RPBE at r2SCAN's lattice predicts that a sulfur-for-nitrogen substitution (S_{N}) in β-silicon nitride (P63/m) (charge -3, C1 but nearly Cs symmetry, atom: the defect's S, with 2 Si and 1 N as neighbours) has a highest single-atom vibrational wavenumber with all other atoms frozen of 398 1/cm.

RPBE//rev-vdW-DF2 predicts that the surface reaction SiHCH2CHCH2_ads → SiCH2CHCH2_ads + H_ads on NiSi(010) terminated by both Ni and Si atoms (axis convention b < a < c) (remark: not checked against measurements) has a ΔE_rxn (species adsorbed separately) of 0.07 eV.

ωB97M-V/C-PCM//B3LYP-D4 predicts that Si(OSiH3)2(GeH3)-GeH3 (native-oxide-capped SiGe cluster model), Si-Ge bond cleavage by F⁻ (aq) (3 additional explicit H₂O, etchant at 1 mol L⁻¹, associative reaction path) (remark: this method missed its lab check) has a Gibbs free energy of the first transition state (Si-F bond formation) relative to the separated reactants at 25 °C of 28.2 kJ/mol.

r2SCAN meta-GGA gives a near-interface Ga dangling bond (three N neighbours) with an extra H, Si3N4 on polar-face GaN (distance from interface 1 0.6 Å, within GaN, (0001) Ga-face in contact with Si3N4) (remark: one site in one model; a lower structure may be missing; not checked against measurements) a final-minus-initial energy of the passivation reaction, exchanging atoms with molecular H2, at EF = Ev + Eg/2 of GaN of -0.42 eV.